DFT results

Sr2Ag3Zn (Fmmm) / DFT-r2SCAN / formation energy: -0.27 eV per atom
Ba6In2N (Fm-3m) / DFT-r2SCAN / site moments (Ba): 0.05 μB / site moments (In): 0.36 μB / site moments (N): 0.05 μB
DyCu(TeO3)2Cl (P21/c) / r²SCAN+U / mean spins with what they induce (Cu): 1 μB
Hf4GeC2 (Cmcm) / DFT-r2SCAN / band centre from the Fermi level (filled shells, C 2p): -3.36 eV
Y3Cu4Ga4 (Immm) / DFT-r2SCAN / states at the Fermi level per eV per atom of its element (Y 4d): 1.04 / states at the Fermi level per eV per atom of its element (Cu 3d): 0.21 / states at the Fermi level per eV per atom of its element (Ga 4s): 0.030 / states at the Fermi level per eV per atom of its element (Ga 4p): 0.85
HfNbCoSi2 (C2/m) / DFT-r2SCAN / bulk modulus: 189 GPa
Hf2PtAs (P21/m) / DFT-r2SCAN / states at the Fermi level per eV per atom of its element (Hf 5d): 0.56 / states at the Fermi level per eV per atom of its element (Pt 5d): 0.17 / states at the Fermi level per eV per atom of its element (As 4s): 0.011 / states at the Fermi level per eV per atom of its element (As 4p): 0.077
MoFe4Pt5 (P4/mmm) / DFT-r2SCAN / states at Fermi level with spin-orbit coupling: 0.57 per eV per atom